DFT results

According to HSE06 ΔSCF on r2SCAN+rVV10 geometries, an F atom (bonded to 3 La of the surface) of reacted F2 (split into 2 × F (on La)) on hydroxyl-covered hexagonal La2O3(0001) bearing 10.0 OH groups per square nanometer (coverage 0.83 × 10¹⁴ cm⁻²) (remark: not checked against measurements; one of several forms of this termination; the surface is metastable, as it has a lower form; other products may be lower; a little less sure, as it converged slowly) has a F 1s binding energy shift relative to F bonded to F in gas-phase F2 of -9.35 eV.
According to PBEsol ΔSCF on r2SCAN+rVV10 geometries, an F atom (bonded to C, and to Hf of the surface) of intact adsorbed CH3F on amorphous HfO2 with 6.7 OH per nm² (coverage 0.84 per nm²) (remark: not checked against measurements; one small patch, and a learned potential made the glass) has a ΔBE(F 1s) vs. F bonded to C in CH3F(g) of -0.75 eV.
According to r2SCAN ΔSCF on r2SCAN+rVV10 geometries, an F atom (bonded to In of the surface; F-surface In 2.15 Å) of reacted ClF3 (split into ClF2O (with O from the slab, on In) and F (on In)) on OH-terminated amorphous InGaZnO4 (6.9 OH nm⁻²) (coverage 0.86 × 10¹⁴ cm⁻²) (remark: not checked against measurements; one small patch, and a learned potential made the glass; the surface is metastable, as it has a lower form; other products may be lower) has a F 1s core-electron binding-energy shift relative to molecular ClF3 in the gas phase, F bound to Cl, mean over 3 atoms of -4.90 eV, a ΔEIS(F 1s) relative to F bonded to Cl in gaseous ClF3, averaged over 3 such F atoms of -3.14 eV and a final-state component of the F 1s core-level shift (CLS) vs. F bonded to Cl in gas-phase ClF3, mean of 3 such atoms of -1.76 eV.
According to RPBE ΔSCF on r2SCAN+rVV10 geometries, an F atom (bonded to Si; one of 2 alike) of intact adsorbed SiF2 on 0.25 ML O(hcp)/Ru(0001)-(2×2) (coverage 0.99 × 10¹⁴ cm⁻²) (remark: not checked against measurements; a bond of the surface opens) has a BE(F 1s) + Φ(adsorbate-free surface) − BE(F 1s, F bonded to Si in SiF2 gas) of -2.93 eV.
At the r2SCAN ΔSCF level, a F interstitial adjacent to a Ti dopant on a Si site in 4H-carborundum [P6_3mc, no. 186] (4H polytype, charge -1, on the Si site with 4 C at 1.89 to 1.90 Å, atom: F with 2 Si at 1.88 Å, 1 Ti at 1.92 Å and 6 C at 2.26 to 2.34 Å, part of the defect) (remark: such values missed their lab check, which had only other elements) shows a F 1s binding energy minus that of fluorine substituting for carbon in charge state +1 of -2.77 eV, a F 1s BE shift due to initial-state effects, relative to the F-on-C defect at q = +1 of -2.75 eV and a final-state screening term in ΔEB(F 1s) relative to F_C(q = +1) of -0.02 eV.
According to PBEsol ΔSCF on r2SCAN+rVV10 geometries, an F atom (bonded to Ti of the surface) of reacted hexafluoroacetylacetone (enol) (split into C5H2F5O2 (on Ti) and F (on Ti)) on clean TiN(100) (coverage 0.86 × 10¹⁴ cm⁻²) (remark: not checked against measurements; other products may be lower) has a core-level F 1s binding-energy shift (relative to F bonded to C in gaseous Hhfac, a mean over 3 such atoms, after adding the adsorbate-free surface's work function) of -7.74 eV.
At the HSE06 ΔSCF on r2SCAN+rVV10 geometries level, an F atom (bonded to Si, and to Si of the surface; one of 2 alike) of intact adsorbed SiF4 on adsorbate-free β-Si3N4(0001) (coverage 0.67 × 10¹⁴ cm⁻²) (remark: not checked against measurements; the surface is metastable, as it has a lower form; partly dissociated, with a bond stretched by over 18%; at best metastable, as a reacted form is lower) shows a ΔBE(F 1s) vs. F bonded to Si in SiF4(g) of -1.07 eV.
At the HSE06 ΔSCF on r2SCAN+rVV10 geometries level, an F atom (bonded to 2 Zn of the surface; one of 3 alike) of reacted NF3 (split into NO (with O from the slab, with no bond to the surface) and 3 × F (on Zn)) on fluorinated hexagonal (wurtzite) ZnO(10-10) with a surface F density of 11.9 nm⁻² (coverage 0.75 × 10¹⁴ cm⁻²) (remark: not checked against measurements; the surface is metastable, as it has a lower form; other products may be lower) shows a ΔBE(F 1s) vs. F bonded to N in NF3(g) of -3.36 eV.
At the PBEsol ΔSCF on r2SCAN geometries level, a N dopant on an O site adjacent to a F dopant on an O site in cubic yttrium sesquioxide (charge 0, atom: F with 4 Y at 2.31 to 2.52 Å, 4 O at 2.88 to 2.99 Å and 1 N at 2.99 Å, part of the defect) (remark: such values missed their lab check, which had only other elements) shows a F 1s binding energy minus that of fluorine substituting for oxygen in charge state +1 of -0.43 eV.
At the HSE06 ΔSCF on r2SCAN+rVV10 geometries level, an F atom (in F5W; bonded to W; F-W 1.87 Å) of the adsorbed product of the step WF6 → WF5* + F* on clean GaAs(110) (coverage 0.74 × 10¹⁴ cm⁻²) (remark: not checked against measurements; the product may have lower forms; less sure, as electrons probably drifted into a level that the hole pulls down) shows a ΔBE(F 1s) vs. F bonded to W in WF6(g) of -3.96 eV.
At the r2SCAN ΔSCF on r2SCAN+rVV10 geometries level, an F atom (bonded to Si of the surface; F-surface Si 1.61 Å) of reacted XeF2 (split into Xe (with no bond to the surface) and 2 × F (on Si)) on (100)-oriented Si0.5Ge0.5 with a bare surface (tilted dimers, p(2×2) superstructure) (coverage 0.82 × 10¹⁴ cm⁻²) (remark: not checked against measurements; one random arrangement of the alloy; other products may be lower) shows a ΔBE(F 1s) vs. F bonded to Xe in XeF2(g) of -0.95 eV, a ΔBE_initial(F 1s) vs. F bonded to Xe in XeF2(g) of 0.43 eV and a final-state contribution to the F 1s core-level shift relative to F bonded to Xe in gas-phase XeF2 of -1.38 eV.
At the PBEsol ΔSCF on r2SCAN+rVV10 geometries level, an F atom (bonded to Ge of the surface; accepting an H bond from O) of reacted XeF2 (split into Xe (with no bond to the surface) and 2 × F (on Ge)) on Ge(100)-(2×1) with every dimer capped by one OH and one H, the OH groups aligned on one side of the row (coverage 0.78 × 10¹⁴ cm⁻²) (remark: not checked against measurements; other products may be lower) shows a ΔBE(F 1s) vs. F bonded to Xe in XeF2(g) of -2.51 eV.
According to PBEsol ΔSCF on r2SCAN+rVV10 geometries, an F atom (bonded to S; one of 5 alike) of intact adsorbed SF6 on pristine monoclinic ZrO2(-111) (coverage 0.75 × 10¹⁴ cm⁻²) (remark: not checked against measurements; less sure, as electrons probably drifted into a level that the hole pulls down) has a ΔBE(F 1s) vs. F bonded to S in SF6(g) of -0.55 eV.
At the RPBE ΔSCF on r2SCAN+rVV10 geometries level, an F atom (bonded to C, and to Mo of the surface) of intact adsorbed CF2 on Mo(110), with half a layer of O in threefold hollows (2×1) (coverage 0.89 per nm²) (remark: not checked against measurements) shows a BE(F 1s) + Φ(adsorbate-free surface) − BE(F 1s, F bonded to C in CF2 gas) of -5.05 eV.
According to r2SCAN ΔSCF, Y on Ca's site next to a vacancy of Ca in CaF2 [Fm-3m] (charge -1, atom: F with 3 Ca at 2.25 Å, 2.6 Å from the defect) (remark: such values missed their lab check, which had only other elements) has a F 1s BE shift vs. pristine crystal of -1.22 eV, an initial-state contribution to the F 1s core-level shift relative to the perfect crystal of -1.26 eV and a final-state contribution to the F 1s core-level shift relative to the perfect crystal of 0.04 eV.
At the HSE06 ΔSCF on r2SCAN+rVV10 geometries level, an F atom (bonded to Mo, and to Ga of the surface; one of 3 alike) of intact adsorbed MoF6 on (010) β-Ga2O3 hydroxylated to 5.8 bridging and 5.8 terminal OH/nm² (coverage 0.73 × 10¹⁴ cm⁻²) (remark: not checked against measurements; at best metastable, as a reacted form is lower; a bond of the surface opens) shows a ΔBE(F 1s) vs. F bonded to Mo in MoF6(g) of -2.58 eV.
According to RPBE ΔSCF on r2SCAN+rVV10 geometries, an F atom (bonded to C; one of 5 alike) of intact adsorbed hexafluoroacetylacetone (enol) on bare W(110) slab (coverage 0.88 × 10¹⁴ cm⁻²) (remark: not checked against measurements) has a core-level F 1s binding-energy shift (relative to F bonded to C in gaseous Hhfac, a weighted mean over 6 such atoms, after adding the adsorbate-free surface's work function) of -2.20 eV.
According to HSE06 ΔSCF on r2SCAN geometries, a Zr dopant on a Sc site adjacent to a F dopant on an O site in cubic scandium sesquioxide (charge -2, on the Sc site with 6 O at 2.08 to 2.16 Å, atom: F with 3 Sc at 2.15 to 2.28 Å, 1 Zr at 2.62 Å and 4 O at 2.68 to 2.77 Å, part of the defect) (remark: such values missed their lab check, which had only other elements) has a F 1s binding energy minus that of fluorine substituting for oxygen in charge state +1 of -1.41 eV.
At the PBEsol ΔSCF on r2SCAN+rVV10 geometries level, an F atom (in ClF; bonded to Cl) of reacted ClF3 (split into ClF (on Pt) and 2 × F (on Pt)) on bare Pt(111) slab (coverage 0.94 × 10¹⁴ cm⁻²) (remark: not checked against measurements; other products may be lower) shows a ΔEB(F 1s) + Φ(adsorbate-free surface), relative to the average over 3 F bonded to Cl in gaseous ClF3 of -4.18 eV.
At the PBEsol ΔSCF on r2SCAN+rVV10 geometries level, an F atom (bonded to Ta; F-Ta 1.90 Å; one of 4 alike) of intact adsorbed TaF5 on Si(100)-(2×1), with one OH and one H on each dimer, and every OH on the same side of the row (coverage 0.85 per nm²) (remark: not checked against measurements; the surface is metastable, as it has a lower form) shows a F 1s core-electron binding-energy shift relative to molecular TaF5 in the gas phase, F bound to Ta, mean over 5 atoms of -3.30 eV.
At the PBEsol ΔSCF on r2SCAN+rVV10 geometries level, an F atom (in F4Ta; bonded to Ta, and to Ti of the surface; one of 2 alike) of reacted TaF5 (split into F4Ta (on Si and Ti) and F (on Ti)) on TiSi2(001) (Strukturbericht C54, clean surface) (coverage 0.64 × 10¹⁴ cm⁻²) (remark: not checked against measurements; the thin slab distorts; the surface is metastable, as it has a lower form; other products may be lower) shows a ΔEB(F 1s) + Φ(adsorbate-free surface), relative to the average over 5 F bonded to Ta in gaseous TaF5 of -3.98 eV.
At the PBEsol ΔSCF on r2SCAN+rVV10 geometries level, an F atom (bonded to Ga of the surface; F-surface Ga 1.78 Å) of reacted NF3 (split into N2 (with N from the slab, on Ga) and 3 × F (on Ga)) on clean GaN(10-10) (coverage 1.01 × 10¹⁴ cm⁻²) (remark: not checked against measurements; other products may be lower) shows a ΔBE(F 1s) vs. F bonded to N in NF3(g) of -6.45 eV.
At the r2SCAN ΔSCF on r2SCAN+rVV10 geometries level, an F atom (in F4P; bonded to P; F-P 1.55 Å; one of 2 alike) of reacted PF5 (split into F4HOP (with OH from the slab, with no bond to the surface) and F (on Si)) on SiO2(101) (α-cristobalite, single SiOH: 4.9 nm⁻²) (coverage 0.61 × 10¹⁴ cm⁻²) (remark: not checked against measurements; other products may be lower) shows a F 1s core-electron binding-energy shift relative to molecular PF5 in the gas phase, F bound to P, mean over 5 atoms of -1.15 eV, a ΔEIS(F 1s) relative to F bonded to P in gaseous PF5, averaged over 5 such F atoms of -0.43 eV and a final-state component of the F 1s core-level shift (CLS) vs. F bonded to P in gas-phase PF5, mean of 5 such atoms of -0.72 eV.
At the PBEsol ΔSCF on r2SCAN+rVV10 geometries level, an F atom (bonded to 2 Cu of the surface; one of 2 alike) of reacted XeF2 (split into Xe (on Cu) and 2 × F (on Cu)) on bare Cu(100) slab (coverage 0.99 × 10¹⁴ cm⁻²) (remark: not checked against measurements; other products may be lower) shows a BE(F 1s) + Φ(adsorbate-free surface) − BE(F 1s, F bonded to Xe in XeF2 gas) of -3.85 eV.
According to PBEsol ΔSCF on r2SCAN+rVV10 geometries, an F atom (bonded to Ti, and to Al of the surface; one of 3 alike) of intact adsorbed TiF4 on bare alpha-Al2O3 (0001) (coverage 0.73 × 10¹⁴ cm⁻²) (remark: not checked against measurements; partly dissociated, with a bond stretched by over 18%) has a ΔBE(F 1s) vs. F bonded to Ti in TiF4(g) of -1.67 eV.
At the PBEsol ΔSCF on r2SCAN+rVV10 geometries level, an F atom (bonded to Mo; F-Mo 1.83 Å; one of 2 alike) of intact adsorbed MoF6 on OH-terminated anatase TiO2(001) (4.7 terminal OH nm⁻²) (coverage 0.78 × 10¹⁴ cm⁻²) (remark: not checked against measurements; the real surface's full reconstruction is left out; at best metastable, as a reacted form is lower) shows a ΔBE(F 1s) vs. F bonded to Mo in MoF6(g) of -2.16 eV.
According to r2SCAN ΔSCF, a Ta dopant on a Mo site adjacent to a F dopant on a S site in 2H-moly disulfide [P6_3/mmc, no. 194] (2H polytype, at the measured lattice, charge 0, atom: F with 1 Ta at 2.19 Å, 2 Mo at 2.22 to 2.23 Å and 1 S at 2.81 Å, part of the defect) (remark: such values missed their lab check, which had only other elements) has a F 1s binding energy minus that of fluorine substituting for sulfur in charge state -1 of 2.34 eV, a F 1s BE shift due to initial-state effects, relative to the F-on-S defect at q = -1 of 2.09 eV and a final-state screening term in ΔEB(F 1s) relative to F_S(q = -1) of 0.25 eV.
At the r2SCAN ΔSCF on r2SCAN+rVV10 geometries level, an F atom (in F2N; bonded to N; one of 2 alike) of reacted NF3 (split into F2N (on Pd) and F (on Pd)) on bare Pd(111) slab (coverage 0.95 × 10¹⁴ cm⁻²) (remark: not checked against measurements; other products may be lower) shows a BE(F 1s) + Φ(adsorbate-free surface) − BE(F 1s, F bonded to N in NF3 gas) of -4.72 eV, a F 1s BE shift, initial-state part (adsorbate-free surface WF added, reference: F bonded to N in gas-phase NF3) of -0.83 eV and an electronic relaxation part of the work-function-corrected fluorine 1s XPS shift vs. F attached to N in NF3 vapour (Φ of the adsorbate-free surface added) of -3.89 eV.
According to r2SCAN ΔSCF on r2SCAN+rVV10 geometries, an F atom (in C4F3; bonded to C; F-C 1.34 Å) of reacted hexafluorobutadiene (split into 3 × F (on Al and Ru) and C4F3 (on Al and Ru)) on bare RuAl(110) (coverage 1.00 per nm²) (remark: not checked against measurements; other products may be lower) has an EB(F 1s) plus adsorbate-free surface work function, minus EB of F bonded to C in gaseous C4F6 (F–C 1.35 Å) of -2.76 eV, an initial-state part of the F 1s shift (relative to F bonded to C in gaseous C4F6, F-C 1.35 Å, after adding the adsorbate-free surface's work function) of -0.15 eV and a final-state (screening) part of the F 1s shift (relative to F bonded to C in gaseous C4F6, F-C 1.35 Å, after adding the adsorbate-free surface's work function) of -2.61 eV.